DFT results

formula, system, theory, C-O separation at the saddle point for the dissociating bond [angstrom], magnitude of the TS imaginary frequency with the slab atoms held fixed [cm⁻¹], Bader charge on the adsorbate in the transition state (net) [e], zero-point energy correction to the forward activation energy [eV]
the reaction HCHO* → CH2* + O* on Ru(0001) precovered with 2.9 tmm per nm², "1.02 nm² cell, tmm: trimethylenemethane", rev-vdW-DF2, 1.84, 583, -0.93, -0.05